DFT results

| crystal | space group | method | remark | result |
|---|---|---|---|---|
| In8O14Si(001) | Pmc21, orthorhombic | r²SCAN | may be polar | surface energy 0.82 J/m2 |
| CaSc2Te4 | C2/m, monoclinic | r²SCAN | - | bulk modulus 37 GPa |